First-principles data

- Pb3Zn3(TeO6)(PO4)2 (P321): HSE06 hybrid DFT computed band-gap energy 4.72 eV [expt.: band gap 4.9 eV (trigonal)]
- FeIr (Pm3̄m): r2SCAN meta-GGA modulus of rigidity 101 GPa, modulus of elasticity 267 GPa
- In₂F₃ (C2/m): HSE06 hybrid DFT computed smallest direct band-gap energy Eg,dir 2.63 eV, computed energy gap including spin-orbit interaction 1.57 eV
- Ba5GeBr4 (I4/m): r2SCAN, from the Fermi surface directionally averaged Drude plasma energy 2.92 eV